Simulation summary

Formula; Space group; Functional; Result
tetragonal CuZn₂Ga₈; P4/mmm; r2SCAN; "Cu 3d PDOS per atom integrated over occupied states 9.7; normalized first moment of the occupied Cu 3d projected density of states about E_F -3.93 eV; Zn 3d PDOS per atom integrated over occupied states 10; normalized first moment of the occupied Zn 3d projected density of states about E_F -7.79 eV; Ga 4s PDOS per atom integrated over occupied states 1.2; normalized first moment of the occupied Ga 4s projected density of states about E_F -5.84 eV"
trigonal BiInWO₆; P-31c; r2SCAN; "Bi 6s PDOS per atom integrated over occupied states 1.8; occupied Bi 6s band center relative to the valence band maximum -8.60 eV; Bi 6p PDOS per atom integrated over occupied states 1.1; occupied Bi 6p band center relative to the valence band maximum -4.43 eV; In 5s PDOS per atom integrated over occupied states 0.5; occupied In 5s band center relative to the valence band maximum -5.71 eV"
cubic Ga₃Ge; Pm-3m; r2SCAN; "Ga 4s PDOS per atom integrated over occupied states 1.3; normalized first moment of the occupied Ga 4s projected density of states about E_F -5.08 eV; Ga 4p PDOS per atom integrated over occupied states 1.7; normalized first moment of the occupied Ga 4p projected density of states about E_F -4.76 eV; Ge 4s PDOS per atom integrated over occupied states 1.6; normalized first moment of the occupied Ge 4s projected density of states about E_F -7.44 eV"
monoclinic Tl₂Cr₃Te₆; C2/m; r2SCAN+rVV10; "Tl 6s PDOS per atom integrated over occupied states 1.8; normalized first moment of the occupied Tl 6s projected density of states about E_F -5.30 eV; Tl 6p PDOS per atom integrated over occupied states 1.1; Cr 3d PDOS per atom integrated over occupied states 4.9; normalized first moment of the occupied Cr 3d projected density of states about E_F -2.11 eV; Te 5s PDOS per atom integrated over occupied states 1.8"
monoclinic CsRbGeSe₂S; C2/m; r2SCAN+rVV10; "Ge 4p PDOS per atom integrated over occupied states 2.3; Se 4p PDOS per atom integrated over occupied states 4.7; occupied Se 4p band center relative to the valence band maximum -1.45 eV; S 3p PDOS per atom integrated over occupied states 4.9; occupied S 3p band center relative to the valence band maximum -1.37 eV"
monoclinic Hf₄Co₂Bi₅; P2/m; r2SCAN+rVV10; "Bi 6p PDOS per atom integrated over occupied states 3.4; normalized first moment of the occupied Bi 6p projected density of states about E_F -2.72 eV"
orthorhombic BaPtGe₂; Cmcm; r2SCAN; "Ge 4p PDOS per atom integrated over occupied states 3.0; normalized first moment of the occupied Ge 4p projected density of states about E_F -3.14 eV"
C15b YbCu₄In; -; r2SCAN; "In 5s PDOS per atom integrated over occupied states 1.1; normalized first moment of the occupied In 5s projected density of states about E_F -6.10 eV; In 5p PDOS per atom integrated over occupied states 2.6; normalized first moment of the occupied In 5p projected density of states about E_F -2.84 eV"
trigonal CaIr₂As₂; P3₂21; r2SCAN; "Ir 5d PDOS per atom integrated over occupied states 8.0; occupied Ir 5d band center relative to the valence band maximum -3.24 eV; As 4s PDOS per atom integrated over occupied states 1.6; occupied As 4s band center relative to the valence band maximum -12.46 eV; As 4p PDOS per atom integrated over occupied states 3.7; occupied As 4p band center relative to the valence band maximum -4.68 eV"
GdHg3; P63/mmc; r2SCAN; "Gd 5d PDOS per atom integrated over occupied states 2.8; normalized first moment of the occupied Gd 5d projected density of states about E_F -2.38 eV; Gd 4f PDOS per atom integrated over occupied states 7.1; normalized first moment of the occupied Gd 4f projected density of states about E_F -6.04 eV; Hg 5d PDOS per atom integrated over occupied states 9.9; normalized first moment of the occupied Hg 5d projected density of states about E_F -7.67 eV"
HfZr6Ti; Amm2; r2SCAN; "Hf 5d PDOS per atom integrated over occupied states 3.0; normalized first moment of the occupied Hf 5d projected density of states about E_F -1.61 eV; Zr 4d PDOS per atom integrated over occupied states 3.1; normalized first moment of the occupied Zr 4d projected density of states about E_F -1.61 eV; Ti 3d PDOS per atom integrated over occupied states 2.7; normalized first moment of the occupied Ti 3d projected density of states about E_F -1.25 eV"
monoclinic K₂PbPuCl₈; P2/m; r2SCAN+U; "K 3p PDOS per atom integrated over occupied states 6.0; occupied K 3p band center relative to the valence band maximum -11.88 eV; Pb 6s PDOS per atom integrated over occupied states 2.0; occupied Pb 6s band center relative to the valence band maximum -6.13 eV; Pb 6p PDOS per atom integrated over occupied states 1.1; Pu 6d PDOS per atom integrated over occupied states 2.2"
orthorhombic CaLa₂PdPt₂Sn₃; Amm2; r2SCAN; "La 5d PDOS per atom integrated over occupied states 2.2; normalized first moment of the occupied La 5d projected density of states about E_F -2.66 eV; La 4f PDOS per atom integrated over occupied states 0.2; normalized first moment of the occupied La 4f projected density of states about E_F -2.04 eV; Pd 4d PDOS per atom integrated over occupied states 9.3; normalized first moment of the occupied Pd 4d projected density of states about E_F -3.49 eV"
orthorhombic Bi₂MnRhO₈; Cmmm; r2SCAN; "Bi 6s PDOS per atom integrated over occupied states 1.2; normalized first moment of the occupied Bi 6s projected density of states about E_F -9.81 eV; Bi 6p PDOS per atom integrated over occupied states 1.1; normalized first moment of the occupied Bi 6p projected density of states about E_F -5.70 eV; Mn 3d PDOS per atom integrated over occupied states 4.8; normalized first moment of the occupied Mn 3d projected density of states about E_F -4.09 eV"
tetragonal La₂Ni₄GeSi₃; P-4m2; r2SCAN; "La 5d PDOS per atom integrated over occupied states 2.4; normalized first moment of the occupied La 5d projected density of states about E_F -2.89 eV; La 4f PDOS per atom integrated over occupied states 0.2; normalized first moment of the occupied La 4f projected density of states about E_F -1.97 eV; Ni 3d PDOS per atom integrated over occupied states 8.8; normalized first moment of the occupied Ni 3d projected density of states about E_F -2.14 eV"
tetragonal SrPt₂Sb₂; P4/nmm; r2SCAN; "Pt 5d PDOS per atom integrated over occupied states 9.2; normalized first moment of the occupied Pt 5d projected density of states about E_F -3.54 eV; Sb 5s PDOS per atom integrated over occupied states 1.7; normalized first moment of the occupied Sb 5s projected density of states about E_F -9.93 eV; Sb 5p PDOS per atom integrated over occupied states 3.6; normalized first moment of the occupied Sb 5p projected density of states about E_F -3.90 eV"